First-principles data

Compound; Symmetry; System; Method; Remark; Energy of formation [eV]
LaAgSeTe; R-3m; neutral Se interstitial, 32-atom cell, from the pure elements; HSE06; doubtful: it includes the strain energy of another functional's geometry; 0.7
BiSr₈Sb₅; #82; neutral Sb monovacancy (V_Sb) (site 2 of 2), 28-atom simulation cell, with respect to the elemental phases; HSE06; doubtful: it includes the strain energy of another functional's geometry; 0.1
magnesium telluride (MgTe); #136; neutral Te monovacancy (V_Te), in the magnesium-rich limit, using a cell of 32 atoms; LDA; doubtful: it includes the strain energy of another functional's geometry; 2.1
MgRh4Ge6; I-42m; neutral Ge vacancy (site 2 of 2), 33-atom cell, from the pure elements; HSE06; doubtful: it includes the strain energy of another functional's geometry; 2.4
Al₄Cu₂Ir; #65; neutral Ir monovacancy (V_Ir), 28-atom simulation cell, with respect to the elemental phases; r²SCAN; doubtful; 3.5
NbSi3C4; Pm; neutral Si vacancy (site 4 of 6), 32-atom cell, from the pure elements; r²SCAN; -; 4.0
Mg6CrNiO8; P4/mmm; neutral O vacancy (next to 1 Cr, 4 Mg and 1 Ni), 32-atom cell, from the pure elements; r²SCAN; -; 5.9
Zn₂Cd₃MgO₆; #6; neutral Cd monovacancy (V_Cd) (site 3 of 3), 24-atom simulation cell, with respect to the elemental phases; GGA-PBEsol; -; 5.0